rhombohedral AuMn₂N in R3̄m, (112̄0) surface plane, 5.7 Å film / r²SCAN (remark: doubtful: it includes the strain energy of another functional's geometry) / surface formation energy 1.5 J m⁻²
tetragonal Fe₅V₄Nb in P4/mmm, (110) surface plane, 5.9 Å film / PET-OMat-S (machine-learned potential) / surface formation energy 2.5 J m⁻²
Li3AlGa2O6 in Cm, (010) surface, 13.8 Å film / PBEsol / electron affinity 4.3 eV
rhombohedral CuAuBa₂ in R3m / SevenNet-0 (machine-learned potential) / volume per atom 40 Å³ per atom
cubic Ta₄BaLi₃O₁₂ in Im3̄ / HSE06 (remark: doubtful: the average over energy may be far from the value at the Fermi level itself, and can even change the other way) / N(E) within ~0.4 eV of E_F 0.123 states/eV per atom
MoGeSi in P4/nmm, (100) surface, 8.5 Å film / HSE06 / N(E) within ~0.2 eV of E_F 0.318 states/eV per atom
cubic Cr₃Nb₃C in Fd3̄m / r²SCAN / heat of formation -0.1 eV/atom
orthorhombic HfIn₂O₅ in Cmcm, (001) surface plane, 10.7 Å film / HSE06 / avg. NN distance r_NN 2.026 Å / film thickness measured between the outermost atomic centers 8.632 Å / shortest interatomic contact 1.924 Å
Pt3TeS4Se, neutral Se-on-S antisite (site 2 of 2) in a sheet, 36-atom cell / HSE06 / computed widest band gap in the vicinity of the Fermi level 2.167 eV / computed highest occupied to lowest unoccupied eigenvalue gap 2.167 eV
tetragonal W₄VTa in P4/mmm, (110) surface plane, 6.7 Å film / r2SCAN+SOC / computed band gap E_g 0.0 eV
La5Se4S in I4/mmm, (110) surface, 6.0 Å film / PET-OMAD-S (machine-learned potential) / surface formation energy 0.5 J m⁻²
hexagonal Zn₂YBaGe₂ in P6₃/mmc, Al replacing Zn (AlZn), 1 in 12 / MACE-MPA-0 (machine-learned potential) / substitution energy 0.2 eV
tetragonal Ir₃Mn in I4/mmm, neutral N interstitial (Nᵢ), 32-atom cell / BEEF-vdW / N(E) within ~0.4 eV of E_F 0.947 states/eV per atom / near-E_F spin polarization -2.03 % / total spin moment per cell 0.780 Bohr magnetons / largest local spin magnetic moment μ_spin 2.736 Bohr magnetons
Y2PdGa in Fm-3m, (110) surface, 7.4 Å film / PBEsol / surface formation energy 1.1 J m⁻²
orthorhombic Al₂MnGe in Cmcm / r2SCAN-L / net magnetization 0.2 Bohr magnetons per atom
LaRuNiGa2 in P4/nmm, neutral Ru-on-Ga antisite (5-fold site), 30-atom cell / HSE06 / N(E) within ~0.4 eV of E_F 0.509 states/eV per atom
TiNbMo in P3m1, (11-20) surface, 6.7 Å film / optB88-vdW (remark: doubtful: it includes the strain energy of another functional's geometry) / surface formation energy 2.5 J m⁻²
karrooite (magnesium dititanate), Zn replacing Ti (ZnTi), 1 in 12 / r²SCAN / total spin moment per cell 2 Bohr magnetons / largest local spin magnetic moment μ_spin 0.580 Bohr magnetons
monoclinic Mg₂GeSi₂O₈ in C2/m, (001) surface plane, 22.9 Å film / MS1 / ionisation energy 6.7 eV
trigonal Al₃CuPd₂La₃ in P31m / TASK / N(E) within ~0.4 eV of E_F 0.444 states/eV per atom
orthorhombic Al₂GaInN₄ in Amm2, neutral In vacancy (VIn), 32-atom cell, from the pure elements / r²SCAN / defect formation energy 5.7 eV
monoclinic Al₃Ga₂In₂As₇ in Cm, Cd replacing Al (CdAl) (site 3 of 3), 1 in 9 / LDA (remark: doubtful: it includes the strain energy of another functional's geometry) / substitution energy 1.3 eV
Zn3Al3As2PS3 in Cm / PBEsol / volume per atom 21 Å³ per atom
tetragonal Zn₈Ta in I4/mmm / r²SCAN / unit-cell edge length a 8.205 Å / length of lattice vector c 3.852 Å / calculated density 9.014 g cm⁻³ / avg. NN distance r_NN 2.654 Å / shortest interatomic contact 2.617 Å